r2SCAN gives P_Se in MgNa2Se2 [Ibam] (sublattice concentration 1/12) a total magnetization of the cell of 0.999 μ_B and a largest on-site spin moment of 0.326 μ_B.
PBEsol gives Ag_Zn in ordered Mg0.5Zn0.5O [Pmc21] (sublattice concentration 1/8) a total magnetization of the cell of 1 μ_B and a largest on-site spin moment of 0.301 μ_B.
PW91 predicts that Vac_La⁰ in La2O9Si3 [P63/m] (calculated in a cell of 28 atoms) has a total magnetization of the cell of 3 μ_B and a largest on-site spin moment of 0.381 μ_B.
r2SCAN+D3(BJ)-ATM gives Zn_Al (site 2 of 4) in ordered AlSe0.75S0.25 [P3m1] (sublattice concentration 1/16) a total magnetization of the cell of 1 μ_B and a largest on-site spin moment of 0.077 μ_B.
LDA predicts that a neutral Cl vacancy in CsRbPdCl6 [F-43m] (36-atom cell) (remark: doubtful) has a total magnetization of the cell of 1 μ_B.
r2SCAN gives Te substituting for Cl in tetragonal LaOCl [P4/nmm] (1 in 8) a total magnetization of the cell of 1 μ_B and a largest on-site spin moment of 0.406 μ_B.
LDA predicts that C_N (next to 4 Al) in ordered In0.5Al0.5N [P3m1] (6.25% C substitution) (remark: doubtful) has a total magnetization of the cell of 0.996 μ_B.
PBE gives In substituting for Pd in PdNi [R-3m] (6.25% In) (remark: doubtful) a total magnetization of the cell of 14.79 μ_B.
AM05 gives Vac_Ga⁰ (site 3 of 3) in ordered Ga1.5Al0.5O3 [R3] (calculated in a cell of 40 atoms) a total magnetization of the cell of 3 μ_B and a largest on-site spin moment of 0.451 μ_B.
optB88-vdW gives Sb_S (site 2 of 2) in ordered MoS0.5Se1.5 [P3m1] (sublattice concentration 1/6) (remark: doubtful) a total magnetization of the cell of 0.005 μ_B and a largest on-site spin moment of 0.001 μ_B.
PBE+D3(BJ) gives Vac_N⁰ in Ge3N4 [I-43d] (calculated in a cell of 28 atoms) a total magnetization of the cell of 0.924 μ_B and a largest on-site spin moment of 0.103 μ_B.
r2SCAN+D3(BJ)-ATM gives Vac_Sn⁰ (site 4 of 4) in CSn [P63mc] (calculated in a cell of 48 atoms) (remark: doubtful) a total magnetization of the cell of 4 μ_B.
PBEsol gives Sb_Si in thortveitite-type In2O7Si2 (sublattice concentration 1/6) a total magnetization of the cell of 0.926 μ_B and a largest on-site spin moment of 0.168 μ_B.
PBEsol predicts that P_S in a sheet of MoSSe (+1% in-plane biaxial strain, 1 in 12 substituted) has a total magnetization of the cell of 1 μ_B and a largest on-site spin moment of 0.200 μ_B.
r2SCAN gives As substituting for S in a sheet of Cu2WS4 (12.5% As) a total magnetization of the cell of 1 μ_B and a largest on-site spin moment of 0.238 μ_B.
rSCAN gives Vac_Pt⁰ in CuNiPt [F-43m] (calculated in a cell of 24 atoms) a total magnetization of the cell of 7.569 μ_B and a largest on-site spin moment of 1.046 μ_B.